Simulation summary

Q: What does DFT (LDA) give for Ag3Cu2NiSn2 [Pmm2] ((010) biaxial strain, ε_∥ = -1.5%, ε_⊥ = 0)?
A: The DOS within ~0.2 eV of E_F is 0.330 states/eV per atom and the avg. in-plane stress (+ = tension) is -4.809 GPa.

Q: What does rev-vdW-DF2 give for MoSn2S6 [C2/m]?
A: The DOS within ~0.2 eV of E_F is 0.455 states/eV per atom, the degree of spin polarisation around E_F is 40.85 % and the highest spin moment of any atom is 0.515 μB.